DFT results

Calculations on Lu3S3I2Br [Pmmn] with GGA-PBE yield an energy of formation of -1.83 eV per atom.

With r²SCAN, we obtain for TiFe2Ir [F-43m, cubic] a density of 10.91 g/cm³, an energy above competing phases of 51 meV/atom, a cohesive energy of 5.71 eV/atom and a states at Fermi level of 0.34 per eV per atom.

With r²SCAN+rVV10, we obtain for Ag2HgO2 [C2/c, monoclinic] (spin-unpolarized) a shear modulus of 11 GPa and a Young's modulus of 32 GPa.

With r²SCAN+U, we obtain for FeB2O4 [I-4, tetragonal] an energy of formation of -2.30 eV per atom.

Calculations on RbSrTaO4 [P4/nmm, tetragonal] with HSE yield a net moment of 0.00 μB per atom.

With r²SCAN, we obtain for YFePt2 [P63/mmc] a spin polarisation of a current along its best direction of 0.0 %, a largest altermagnetic splitting of 0.00 eV, a mean altermagnetic splitting of 0.000 eV and a lead of the best altermagnetic order over the best other of -37.5 meV per magnetic atom.

Calculations on Cs2AgCuO4 [Amm2, orthorhombic] with r²SCAN+rVV10 yield a density of 4.63 g/cm³, an energy above competing phases of 10 meV/atom and a cohesive energy of 3.50 eV/atom.

Calculations on CsGdZnSe3 [Cmcm, orthorhombic] with r²SCAN+rVV10 yield a bulk modulus of 28 GPa.